Computed values

Calculations on an extra O atom at an interstitial site in a stack of amorphous ZrO2 between TiN(001) electrodes (2.0 angstrom from the electrode's outer atomic plane at interface no. 2, 8.6×10¹³ per square centimetre) with hybrid DFT (HSE06) (remark: one site in one model; the defect moves or rebonds away from this site) yield a number of Bader electrons that the electrode gains from the defect of -0.13 and a Bader charge of the O atom of -1.36 e.